- bare (111) face of Cu, one impact of a neutral 25 eV F atom, θ_i = 0° from the normal, aim point 0.1 Å off the topmost Cu, impact parameter b = 0.10 Å (top Cu) and 1.36 Å (Cu, 2.1 Å deep), T_slab = 0 K: r²SCAN molecular dynamics (remark: the pseudopotentials make the closest collision's repulsion too low; one trajectory, not a mean) maximum F penetration depth (measured from the highest target atom, negative above it) -1.01 Å, closest-approach distance r_min of the projectile to any copper atom 1.08 Å, highest single-atom copper recoil energy in the target 18.31 eV